Crystal, System, Functional, Remark, E_VBM − E_vac for the upper half of the slab [eV], "Lowest unoccupied eigenvalue of the upper half of the slab, aligned to the vacuum level [eV]"
"hydroxylated monoclinic HfO2(-111) surface bearing 2.3 terminal OH/nm² and 2.3 bridging OH/nm², after 3.1 OH/nm² were substituted by Br", 1.31 nm² cell, HSE06//r2SCAN+rVV10, -, -7.42, -2.39
"initially bare AlN(10-10), after adsorbing 9.7 HCl per nm²", 0.93 nm² cell, r2SCAN+rVV10, "a rebuilt layer, which a real surface needn't reach", -8.38, -3.48